First-principles data

DFT-r2SCAN predicts that Cu2NiF9 (copper nickel fluoride) in P321, No. 150 has a cell volume per atom of 12 Å3/atom. DFT-r2SCAN gives ZrTi3N4 in R-3m a cell volume per atom of 10 Å3/atom. DFT-r2SCAN predicts that LiCaAu5 in I-4m2 has a cell volume per atom of 19 Å3/atom. DFT-r2SCAN predicts that the Pt-Ag-Al compound Pt9Ag17Al in R3m, No. 160 has a cell volume per atom of 16 Å3/atom.